DFT results

Compound, Space group, System, Method, Result
Cu3AuAs, "P4/nmm, #129", -, r2SCAN+D4, volume 14.3 Å³/atom
SbS2, "C2/m, #12", -, r2SCAN+rVV10, free path beyond which half of the heat is carried at 300 K by the Boltzmann equation in r2SCAN 10.0 nm; mean lattice thermal conductivity with one isotope of each element at 300 K by the Boltzmann equation in r2SCAN 1.78 W/(m K); share of the heat-carrying phonons' scattering that is by four-phonon collisions at 300 K by the Boltzmann equation in r2SCAN 23.3 %; lattice thermal conductivity in its best direction at 300 K by the Boltzmann equation in r2SCAN 3.44 W/(m K)
TaNb, "Pm-3m, #221", -, r²SCAN, energy of formation 0.01 eV/atom
La2Zn17, "R-3m, #166", -, r²SCAN, density 7.46 g/cm³; energy above competing phases -2 meV/atom; cohesive energy 2.03 eV/atom; states at Fermi level 0.21 per eV per atom
Rb2As3, Fddd, (113) surface, r²SCAN, surface energy 0.21 J/m2
Rb2BiSbF8, "P2_1, #4", -, r²SCAN, volume 17.0 Å³/atom
β-LiPb, "Pm-3m, #221", -, "r2SCAN, from the optical spectrum", plasma energy of the free electrons 9.57 eV
LiZrPtIn, "F-43m, #216", -, r²SCAN, energy of formation -0.87 eV/atom
Co2NiPt (111) surface, "P4_2/mmc, #131", -, r²SCAN, surface energy 2.26 J/m2
SnGe2O6, Pbcn, (310) surface, r²SCAN, surface energy 1.45 J/m2
NaLaMn2As2O, P4/nmm, -, r²SCAN, volume 19.7 Å³/atom
Cu3Si2, "R-3c, #167", -, r²SCAN, net moment 0.00 μB/atom
KZr11N12, "P-3m1, #164", -, GGA-PBEsol, resistivity at 300 K of a square wire 8 nm wide 28.1 μΩ cm
Ti2NbC2N, "P-3m1, #164", -, r²SCAN, density 6.08 g/cm³; energy above competing phases 10 meV/atom; cohesive energy 7.17 eV/atom; states at Fermi level 0.32 per eV per atom
Zn2NI, "Pbca, #61", -, r2SCAN+rVV10, density 5.80 g/cm³; energy above competing phases 13 meV/atom; cohesive energy 2.75 eV/atom
GaAlSi2Se2, P-3m1, -, r2SCAN+D4, net moment 0.00 μB/atom